{"compound": "rutile tin(IV) oxide", "space_group": "P42/mnm", "system": "Sb-Ga pair (Sb_Sn–Ga_Sn), charge +1, spin 1/2, about Cs symmetry, nucleus: Sb with 6 O at 1.97 to 2.01 Å, part of the defect, 4.88 Å from the atom with the most spin", "method": "HSE06", "remark": "the isotropic part lacks core polarization", "smallest-magnitude principal value of the ¹²¹Sb hyperfine tensor [MHz]": -0.38, "A(¹²¹Sb) principal value (second largest in magnitude) [MHz]": -0.78, "largest-magnitude principal component of A(¹²¹Sb) [MHz]": -0.97}